{"compound": "Rh", "space_group": "Fm-3m, No. 225", "system": "free-standing (111) nanofilm (thickness 0.66 nm), slab of 3 atomic layers, ordered F adlayer (8 atoms/nm²) on the top surface", "method": "r²SCAN", "height of F above the film's highest atom [Å]": 1.60, "shortest distance from adsorbed F to Rh [Å]": 2.10}
{"compound": "neutral Ar atom interacting with a neutral Zr atom in vacuum", "system": "lowest-lying state found, unrestricted orbitals", "method": "scalar-relativistic r²SCAN", "net number of unpaired spins (0.25 Å apart)": 2, "net number of unpaired spins (0.3 Å apart)": 2, "net number of unpaired spins (0.4 Å apart)": 0.00, "net number of unpaired spins (0.45 Å apart)": 0.00, "net number of unpaired spins (0.5 Å apart)": 0.00, "net number of unpaired spins (0.6 Å apart)": 2}
{"compound": "otherwise H-covered Si(001)-2×1, with one Sb atom just under the site", "system": "reaction SiHCl3(g) → SiHCl2* + Cl* (dissociative adsorption) at the two atoms of one dimer (bare Si and bare Si), 2.36 nm² cell", "method": "transition-state theory on rev-vdW-DF2//r²SCAN+rVV10", "remark": "r2SCAN+rVV10 missed its lab check on barriers; a lower path may exist", "log10 of the rate of crossing the barrier in s⁻¹ (from the gas at 1 Torr, per free site, 400 °C)": 1.4, "log10 of the rate of crossing the barrier in s⁻¹ (from the gas at 1 Torr, per free site, 600 °C)": 1.5, "log10 of the rate of crossing the barrier in s⁻¹ (from the gas at 1 Torr, per free site, 800 °C)": 1.5, "log10 of the rate of crossing the barrier in s⁻¹ (from the gas at 1 Torr, per free site, 1000 °C)": 1.6, "log10 of the rate constant of crossing the barrier in s⁻¹ (from the adsorbed state, 400 °C)": 9.8, "log10 of the rate constant of crossing the barrier in s⁻¹ (from the adsorbed state, 600 °C)": 10.3}
{"compound": "CH2OH on O-precovered Ru(0001) (3.9 O/nm²)", "system": "surface cell area 1.02 nm²", "method": "r²SCAN+rVV10//rev-vdW-DF2", "remark": "the same calculation in rev-vdW-DF2 missed its lab check on clean surfaces", "formation energy (against CH4(g), H2O(g) and H2(g)) [eV]": 0.92, "change in adsorption energy from the clean surface (positive if weaker) [eV]": 0.18}